LaZrAs2 (R-3m) / DFT-r2SCAN / plasma frequency: 4.23 eV / root-mean-square Fermi velocity: 6.14 ×10⁵ m/s / resistivity–mean free path product (ρλ): 17.6 ×10⁻¹⁶ Ω m² / minimum plasma frequency: 4.08 eV / maximum Drude plasma frequency: 4.30 eV / product of resistivity and electron mean free path along the most favourable axis: 17.2 ×10⁻¹⁶ Ω m²
Ir3Zn2 (R-3m) / DFT-r2SCAN / avg. Bader vol. (Ir): 16.1 Å3 / avg. Bader vol. (Zn): 10.7 Å3
C10H12O2S4W (P-1) / r2SCAN+rVV10 / hole mass 11° off [111]: 1.3 m_e / hole effective mass mh* at 16° from [010]: 2.4 m_e / mh at 17° to [100]: 20 m_e
ScNiPt6 (P4/mmm) / DFT-r2SCAN / E_form: -0.59 eV/atom
ordered LaPd2Ga0.5Al1.5 (P-4m2) / DFT-r2SCAN / worst-axis ρ0λ: 37.6 ×10⁻¹⁶ Ω m²
Rb2Mo9S11 (R-3c) / DFT-r2SCAN / E_form: -0.92 eV/atom
SmTb(PO4)2 (I-4m2) / DFT-r2SCAN / E_form: -3.29 eV/atom
RbCuWS4 (P21/m) / r2SCAN+rVV10 shifted to the HSE06 gap / 589 nm index of refraction with vibration direction nearly normal to (001): 2.47 / nb(589 nm): 2.52 / refractive index at 589 nm for light polarized at 9° to a: 2.83